Simulation summary

We ran DFT (r2SCAN) on Ba3Sc2H2O5 [I4/mmm] and found that its Bader volume averaged over Ba sites is 25.5 Å³, its Bader volume averaged over Sc sites is 8.7 Å³, its Bader volume averaged over O sites is 14.1 Å³ and its Bader volume averaged over H sites is 15.3 Å³.

We ran DFT (r2SCAN) on Sc3RhSi3 [Pnma, No. 62] and found that its Bader volume averaged over Sc sites is 11.4 Å³, its Bader volume averaged over Rh sites is 22.6 Å³ and its Bader volume averaged over Si sites is 20.9 Å³.

When C16H14Br2N2 [P2_1/c, No. 14] is calculated with r²SCAN+rVV10, the Bader volume averaged over C sites is 10.1 Å³, the Bader volume averaged over H sites is 6.1 Å³, the Bader volume averaged over N sites is 16.4 Å³ and the Bader volume averaged over Br sites is 36.8 Å³.

We ran r²SCAN+rVV10 on Rb3TeSe2 [P-62m, No. 189] and found that its Bader volume averaged over Rb sites is 30.9 Å³, its Bader volume averaged over Te sites is 53.4 Å³ and its Bader volume averaged over Se sites is 43.8 Å³.